{"formula": "am-InGaZnO4", "case": "In atom (neighbours O at 2.05, 2.14, 2.15 and 2.44 Å; H at 1.81 Å; nearest metal Zn at 3.11 Å; 1.81 Å from the defect) at an O vacancy holding one H (charge 0; as H on metal; the missing O was bonded to 2 In and 1 Zn; nearest metals In at 1.9 Å, In at 2.2 Å, Zn at 2.4 Å, Ga at 3.4 Å and Ga at 3.6 Å)", "xc": "LAK on r²SCAN geometries", "remark": "not checked against measurements; a learned potential made the glass; it may ionize in a larger cell; the isotropic part lacks core polarization; this form is never the stable one in HSE06", "isotropic part of the ¹¹⁵In hyperfine tensor [MHz]": 1302, "¹¹⁵In hyperfine coupling tensor principal component (smallest in magnitude) [MHz]": 1265, "principal hyperfine parameter A_ii of ¹¹⁵In (second largest in magnitude) [MHz]": 1266, "principal ¹¹⁵In hyperfine coupling constant of greatest magnitude [MHz]": 1374}